Simulation summary

When the tantalum niobium nitride TaNb4N5 [No. 12] is calculated with PBEsol, the heat of formation is -1.20 eV per atom.
When intermetallic PtCuAl4 [No. 123] is calculated with r2SCAN (remark: doubtful: it includes the strain energy of another functional's geometry), the heat of formation is -0.37 eV per atom.
When Na2ZnNbO4 [P-6m2] is calculated with PW91, the heat of formation is -1.82 eV per atom.
When S7SeTiW3 [No. 156] is calculated with PBE+rVV10L (remark: doubtful: it includes the strain energy of another functional's geometry), the heat of formation is -0.92 eV per atom.